Within MACE-MPA-0 (machine-learned potential), the (11-20) facet of PdNi intermetallic (#187) (8.0 Å film) is found to have a surface energy γ of 1.61 J/m².
Ge5Si(010) surface (#44) (12.1 Å film, hydrogen-capped) was studied in HSE06@PBE, where its E_vac − E_CBM equals 3.49 eV.
Within PET-OMat-S (machine-learned potential), potassium iron arsenide (KFe2As2) (#139) is found to have a formation energy of -0.29 eV atom⁻¹.
A (11-20) surface slab of Si3C (about 8 Å thick, with Ge for the outermost Si) was studied in LDA, where its mean density of states in a window of roughly ±0.2 eV centred on EF equals 0.276 states/eV per atom.
ZnTl2I2Cl2 (#4) was studied in PET-OMAD-S (machine-learned potential), where its formation energy equals -0.90 eV atom⁻¹.
Within LDA, α-lithium metagallate(11-20) surface (5.8 Å film) is found to have a surface energy γ of 1.83 J/m².
Within PBEsol, Si_Sb in Ir2SbAsS2 (#4) (1 in 4) is found to have an energy of substitution of 0.21 eV.
Within HSE06@PBE, NaLiTaNbO6 (R3) is found to have a calculated band gap of 5.24 eV.
A neutral As vacancy (site 3 of 7) in GaAl6As7 (Cm) (42-atom cell, from the pure elements) was studied in r2SCAN (remark: doubtful: it includes the strain energy of another functional's geometry), where its formation energy equals 4.03 eV.
titanium (Ti) (#225) was studied in PBE, where its mean density of states in a window of roughly ±0.4 eV centred on EF equals 1.701 states/eV per atom.
SiGeO4 (P63mc) was studied in rigid-ion Morse (force field), where its average volume per atom equals 18.9 Å³/atom.
Within PBEsol, Cd2SSe (Pmn21) is found to have an average volume per atom of 26.2 Å³/atom.
A neutral K-on-Rb antisite (site 1 of 2) in Rb3K3Au2O2 (P-4m2) (30-atom cell) was studied in HSE06@PBE, where its calculated largest gap near EF equals 1.531 eV and its calculated occupied-unoccupied gap equals 1.531 eV.
Within optB88-vdW, Ti substituting for Nb in YNbSe4 (P2/m) (1 in 4) (remark: doubtful: it includes the strain energy of another functional's geometry) is found to have an energy of substitution of -0.76 eV.
Within PBEsol, the (001) facet of manganese cobalt oxide (Mn2CoO3) (#71) (13.4 Å film) is found to have a magnetic moment per atom of 1.95 Bohr magnetons per atom.
Within PBE, Ga3P2As(100) surface (#119) (7.8 Å film) is found to have an ionization potential of 5.10 eV.
Within optB88-vdW, ordered Si0.25Ge0.75 (#115) is found to have an average volume per atom of 23.2 Å³/atom.
The (100) surface of Hf4CN (Cmmm) (11.4 Å film) was studied in PBEsol, where its calculated band gap equals 0.00 eV.
Within r2SCAN, orthorhombic SnPd(010) surface (7.9 Å film) is found to have a surface energy γ of 1.11 J/m².
Within PBEsol, neutral Te_Mn (next to 6 Te) in Mn3SeTe2 (#164) (24-atom cell, from the pure elements) is found to have a formation energy of 1.02 eV.
The (001) facet of PbBi intermetallic (#225) (12.8 Å film) was studied in PBEsol, where its nearest-neighbor distance averaged over all atoms equals 3.131 Å, its extent of the slab's atomic coordinates along the surface normal equals 10.74 Å and its shortest nearest-neighbor distance equals 3.105 Å.
Within PBE+D3(BJ), AlGa2PAs2(11-20) surface (#156) (4.0 Å film) is found to have an ionization potential of 5.46 eV.
Within PBE, a nanosheet of Ga6Se5S (remark: doubtful) is found to have an ionization potential of 5.60 eV.
Within PBEsol, the (110) facet of molybdenum carbide (Mo6C5) (#12) (13.2 Å film) is found to have a nearest-neighbor distance averaged over all atoms of 2.041 Å, an extent of the slab's atomic coordinates along the surface normal of 11.73 Å and a shortest nearest-neighbor distance of 1.939 Å.
Within LDA, TiZrNiCoO6 (#146) is found to have a largest local spin magnetic moment μ_spin of 2.517 μ_B.
A sheet of MoSSe (P-3m1) (2 layers) was studied in r2SCAN+rVV10, where its E_vac − E_CBM equals 3.80 eV.
Within MACE-MPA-0 (machine-learned potential), orthorhombic SnAg3(001) surface (10.5 Å film) is found to have a surface energy γ of 0.55 J/m².
Within LDA, neutral V_Si (next to 1 Mo, 5 Si and 4 W) in tungsten molybdenum silicide (W2MoSi6) (#21) (36-atom cell, from the pure elements) (remark: doubtful: it includes the strain energy of another functional's geometry) is found to have a formation energy of 1.37 eV.
Nb2Hf4CN5 (#156) was studied in PBE (remark: doubtful: it includes the strain energy of another functional's geometry), where its formation energy equals -1.40 eV atom⁻¹.
Within PBEsol, C_N in tantalum tungsten nitride (TaWN2) (#187) (1 in 18) is found to have a mean density of states in a window of roughly ±0.4 eV centred on EF of 0.371 states/eV per atom.
The (100) surface of Zn2CdS3 (Cmc21) (5.9 Å film) was studied in HSE06@PBE, where its ionization potential equals 7.18 eV.
Fe_Ir in C15 Laves phase Ir2Ce (1 in 16) was studied in PBE, where its largest local spin magnetic moment μ_spin equals 2.328 μ_B.